First-principles data

AgAuS4 (P2/c) | r²SCAN | bulk modulus B 43 GPa
AsMn2PSe8 (P-1) | LDA | electronic density of states near the Fermi level (within about 0.4 eV) 0.349 states/eV per atom | spin polarization near EF -8.28 % | maximum atom-resolved spin moment 2.841 μB | excess enthalpy over a mechanical mixture of C2/m MnAsSe4 and C2/m MnPSe4 3.150 meV/atom
GeSi3 (Cc), +3% [100] uniaxial strain, lateral dimensions fixed | Tersoff (force field) | E_strain 7.681 meV/atom | applied uniaxial stress (σ > 0 for tension) 4.255 GPa
Al6BSb7 (R3m) | HSE06 (remark: doubtful: it includes the strain energy of another functional's geometry) | formation energy per atom -0.1 eV per atom
YCoIn5 (P4/mmm) | vdW-DF-C09 | V/N 22 A^3/atom
AlSnTi2 (I-4m2) | HSE06 | formation energy per atom -0.4 eV per atom
Ba3Bi2Ca2O2 (P-4m2) | vdW-DF3-opt2 | effective mass of electrons 0.19 m0
Bi3In8P5 (I-4m2) | r²SCAN | V/N 30 A^3/atom
Br3CsPd (C2/m), (100) biaxial strain, ε = +1.5% | r²SCAN | E_strain 0.603 meV/atom | half-trace of the in-plane stress tensor (compression negative) 0.167 GPa
AlAsGaSb (P3m1), (0001) biaxial strain, ε = -3.6% | r²SCAN+D4 | E_strain 34.36 meV/atom | half-trace of the in-plane stress tensor (compression negative) -6.358 GPa
LuP2Ti2Zr (I4mm), (001) biaxial strain, ε = +1.5% | r²SCAN | unit-cell parameter a 3.802 Å | lattice parameter c 14.48 Å | ρ 6.724 g/cm^3 | average nearest-neighbor distance ⟨dNN⟩ 2.686 Å | shortest Ti nearest-neighbour distance 2.627 Å | longest Ti bond length in the first coordination shell 2.688 Å
Tl2Zn (I4/mcm) | vdW-DF-cx | V/N 24 A^3/atom